Calculated properties

HSE06 run on Mo₄CoGaSe₅S₃ (Cm, no. 8) (remark: doubtful: the cells may differ in a second way, such as a distortion that only some of them made, so their differences needn't come from the stated change) finished: theoretical band gap E_g = 1.40 eV
WC run on KSrBi (P6₃/mmc, no. 194), (101̄0) slab, thickness t = 10.2 Å finished: theoretical band gap E_g = 0.00 eV
B1WC run on GeC (P2/m, no. 10) finished: theoretical band gap E_g = 0.95 eV
LDA run on Hf₈Sn (I4/mmm, no. 139) finished: theoretical band gap E_g = 0.00 eV
PBEsol run on ordered Cs₀.₅Na₂.₅Bi (P3m1, no. 156) finished: theoretical band gap E_g = 0.00 eV
HSE06 run on Ru₂NiAl₃ (P4/mmm, no. 123) finished: theoretical band gap E_g = 0.00 eV
r2SCAN run on pucherite (BiVO₄), (010) slab, thickness t = 11.9 Å finished: theoretical band gap E_g = 2.87 eV
PBEsol+D3 run on CuGa₂AsSe₂ (Cmc2₁, no. 36), (010) slab, thickness t = 6.8 Å finished: theoretical band gap E_g = 0.96 eV
HSE06 run on Fe₃AlSi₂ (P4/mmm, no. 123) finished: theoretical band gap E_g = 0.00 eV
HSEsol run on GaAl₂As₃ (P6₃mc, no. 186), (101̄0) slab, thickness t = 10.4 Å finished: theoretical band gap E_g = 1.90 eV
r²SCAN+SOC run on La4Cu8Ge2Sb5P (I-42m) finished: theoretical band gap E_g = 0.00 eV
HSE06+D3(BJ) run on HfZrS2Se2 (C2/m) finished: theoretical band gap E_g = 1.34 eV
HSE06 run on Nb₅Cr₄Fe (P4/mmm, no. 123), (101) slab, thickness t = 12.0 Å finished: theoretical band gap E_g = 0.00 eV
HSE06 run on CV₂ (P3̄m1, no. 164) finished: theoretical band gap E_g = 0.00 eV; vs lab value: VC0.5 (alloy, orthorhombic, Pbcn): band gap = 0 eV (a metal, no gap)
HSE12 run on BeHgS2 (R3m), (11-20) surface, 7.5 Å film finished: theoretical band gap E_g = 2.98 eV
HSE06 run on BeZnS₂ (Cm, no. 8), (010) slab, thickness t = 5.4 Å finished: theoretical band gap E_g = 3.48 eV
r²SCAN+SOC run on MgAgSn (I4/mmm, no. 139), (110) slab, thickness t = 6.8 Å finished: theoretical band gap E_g = 0.00 eV
r2SCAN run on WMn₂Al (Fm3̄m, no. 225), (110) slab, thickness t = 4.1 Å finished: theoretical band gap E_g = 0.00 eV
HSE12 run on AlCu (P2₁/m, no. 11), (010) slab, thickness t = 8.0 Å finished: theoretical band gap E_g = 0.00 eV; vs lab value: bulk AlCu (body-centered orthorhombic): band gap = 0 eV (metallic, no gap)
HSE06 run on Ti3Rh3Pt3CuPd2 (P-1) finished: theoretical band gap E_g = 0.00 eV
HSE06 run on Au4Si (I-42m), (110) surface, 12.0 Å film finished: theoretical band gap E_g = 0.00 eV
vdW-DF3-opt1 run on Pt₂Au₂Cu₃ (P1̄, no. 2) finished: theoretical band gap E_g = 0.00 eV
r2SCAN run on Y₂CrMoCSi₂ (Cm, no. 8), (010) slab, thickness t = 5.6 Å (remark: doubtful) finished: theoretical band gap E_g = 0.00 eV
HSE06 run on AgSn₂Bi (P2₁/m, no. 11) finished: theoretical band gap E_g = 0.00 eV